Simulation summary

- AgO6Pd3 [Cmmm]: MACE-MPA-0 (machine-learned potential) G_VRH 48.63 GPa, isotropic Young's modulus in the Voigt–Reuss–Hill (VRH) scheme 131.3 GPa, highest zone-center phonon frequency of the computed cell 576.0 1/cm, ν_H 0.350, longitudinal sound velocity v_l (polycrystalline) 5.402 km s⁻¹, aggregate shear-wave velocity V_S 2.592 km s⁻¹
- Ag8Ni(110) [I4/mmm], slab thickness = 6.0 Å: DFT (r2SCAN) surface energy σ 1.01 J/m²
- HgSeTe4Zn4(11-20) [R3m], slab thickness = 6.4 Å: WC calculated VBM–CBM gap 1.72 eV
- AgCl6Te [Fm-3m]: PET-MAD-S 1.6 (machine-learned potential) compression modulus 33 GPa
- Mo4NbP6Ta [P-6m2], substitutional Sb impurity at the P site (next to 3 Mo and 3 Ta), 1 out of 18: MGGAC electronic DOS in a window of about ±0.4 eV centered on the Fermi energy 0.444 states/eV per atom
- N2TaY(010) [Pnma], slab thickness = 8.0 Å: DFT (r2SCAN) calculated VBM–CBM gap 0.00 eV
- CuNiP2Sr(100) [I-4m2], slab thickness = 10.0 Å: DFT (LDA) (remark: doubtful: it includes the strain energy of another functional's geometry) surface energy σ 1.23 J/m²
- AlC2GeNb4 [P-6m2], neutral missing Nb atom (site 2 of 2), 32-atom host supercell: hybrid DFT (HSE06) electronic DOS in a window of about ±0.4 eV centered on the Fermi energy 0.369 states/eV per atom